Calculated properties

Compound  Space group  System  Functional  Remark  Calculated band gap [eV]  lab value
chalcopyrite CdSnSb2  -  -  DFT (PBEsol)  -  0.00  -
TiSn2 intermetallic  I4/mcm  -  hybrid DFT (HSE06)  -  0.00  -
CsAgPdO2  C2/m  -  hybrid DFT (HSE06)  -  1.34  -
Ba2GeI6  R-3m  -  optPBE-vdW  -  1.60  -
Y2Ge2O7  C2/m  biaxial ε∥ = +1%, (001) plane  GLLB-SC  -  7.29  -
Mg2Sc3Ag intermetallic  P4/mmm  -  hybrid DFT (HSE06)  -  0.00  -
orthorhombic CsPbBr3  Pnma  -  hybrid DFT (HSE06)  -  3.71  -
VPd2Pt intermetallic  P4/mmm  -  HISS  -  0.00  -
Rb2Na2MgZn3As4  Fmm2  -  BEEF-vdW  -  0.15  -
Ba3Hf2O7 (barium hafnium oxide)  I4/mmm  biaxial ε∥ = -0.75%, (100) plane  hybrid DFT (HSE06)  -  5.12  -
Ba4Y3LuO10 (barium yttrium lutetium oxide)  Cm  -  vdW-DF-cx  -  2.76  -
Na2CaPbBr6 (sodium calcium lead bromide)  R3  -  LC-ωPBE+SOC  -  8.74  -
NbMo intermetallic  Fd-3m  cell parameters taken from VMo  HSE03  -  0.00  -
MgNa2SnSSe3  Cm  cell parameters taken from MgAg2SnSSe3  BEEF-vdW  -  1.25  -
HfSnS4 (hafnium tin sulfide)  P-3m1  +1.5% (0001) biaxial strain, out-of-plane dimension fixed  DFT (LDA)  -  0.71  -
Na3Sr3AsSb2  P-62m  -  DSH  -  1.86  -
CsCuSe (cesium copper selenide)  Cmcm  +2.4% axial strain in the [100] direction  hybrid DFT (HSE06)  -  2.73  -
LaAgCdAs2  P3m1  -  hybrid DFT (HSE06)  -  1.04  -
ZnGa3Si4 (zinc gallium silicide)  Imm2  -  hybrid DFT (HSE06)  -  0.00  -
Cu2SnTe3  Imm2  -  hybrid DFT (HSE06)  doubtful  0.21  -
3C-SiC  F-43m  -  HSE12s  -  2.25  band gap 2.2 eV (3C, 298 K)
Ba2CdO3 (barium cadmium oxide)  C2/c  -  DFT (r2SCAN)  -  2.59  -
zinc-blende BeS  F-43m  -1.5% biaxial strain in the (111) plane  DD-RSH-CAM  -  4.49  unstrained BeS (F-43m): band gap 5.5 eV
Ta2NbCN2  Ama2  cell parameters taken from Ta2VCN2  hybrid DFT (HSE06)  -  0.00  -
ScInN2  R-3m  +1.5% biaxial strain in the (0001) plane  hybrid DFT (HSE06)  -  2.28  -
K2LiAs (potassium lithium arsenide)  R3m  cell parameters taken from K2LiSb  revPBE0  -  1.54  -
Pb2CdSnS4  R3m  -  PBE0+SOC  doubtful: the cells may differ in a second way, such as a distortion that only some of them made, so their differences needn't come from the stated change  1.37  -
Ta2PtPd intermetallic  Cmmm  biaxial ε∥ = +1%, (001) plane  optB88-vdW  -  0.00  -
Ag2Sn intermetallic  P-1  -  HSEsol  -  0.00  -
FrLuSe2  R-3m  -  hybrid DFT (HSE06)  -  2.64  -
Au4Al3 intermetallic  I4/mmm  +1.8% shear, axes [110] and [001]  HISS  -  0.00  -
ZrNbAlC  P63mc  -  HSEsol+SOC  -  0.00  -